Simulation summary

Task: estimate the transition-state theory on rev-vdW-DF2//r2SCAN+rVV10 (no better than guessing on published processes) result for the initial uptake of (cyclopentadienyl)tris(dimethylamido)hafnium after the inhibitor pyrrole (100 Pa; a full layer wherever it stays) on clean (111) surface of copper in comparison with amorphous SiO2 bearing 4.1 OH per square nanometer (p_precursor = 10 Pa) (remark: this method missed its lab check on sticking probabilities; first steps on ideal surfaces, not a film's selectivity; one patch of a glass that a learned potential made; the slab has a lower form; this approach missed its lab check on selectivity; uptake on Cu(111) is rough; uptake on SiO2 is rough).
Answer: log10 of the Cu(111)/SiO2 uptake rate ratio at 150 °C -1.6, log10 of the Cu(111)/SiO2 uptake rate ratio at 250 °C -2.5 and log10 of the Cu(111)/SiO2 uptake rate ratio at 350 °C -3.1